| Crystal | Case | Theory | Remark | Surface segregation energy from a substitutional site in bulk Ru, solute at its most stable site on either fracture surface (negative if bound) [eV] |
|---|---|---|---|---|
| Ta in hcp Ru at the symmetric tilt grain boundary with boundary plane (10-12) and rotation axis [1-210] | one solute atom per 0.69 nm² | r2SCAN | not checked against measurements | -0.44 |